decomposition of adsorbed CH3CH to adsorbed CH3 and adsorbed CH on Co/Si-terminated CoSi2(110) | harmonic transition-state theory on optB88-vdW//rev-vdW-DF2 (remark: the same calculation in rev-vdW-DF2 missed its lab check on barriers) | log10(k1/s⁻¹), forward step, T = 200 °C: -7.6 | log10(k1/s⁻¹), forward step, T = 300 °C: -3.9 | log10(k1/s⁻¹), forward step, T = 400 °C: -1.4 | log10 of the reverse rate constant in s⁻¹ at 300 °C, per site at unit coverages: -2.2
AlP (space group F-43m), interstitial Zn at the P core of the 30° Shockley partial, Burgers vector 1/6⟨112⟩, line along ⟨110⟩, glide plane (111), core structure: glide set, with its core atoms paired along the line, one defect per 15.5 Å of line | r²SCAN | nearest-neighbor distance of Zn at the dislocation core, charge state 0: 2.24 Å | net atomic charge of Zn at the dislocation core from Löwdin population analysis, charge state 0: 1.26 e | distance from the dislocation core center to the most stable site, q = 0: 0.8 Å | excess Voronoi volume of its most stable site in the clean dislocation core, for charge state 0: 1.9 %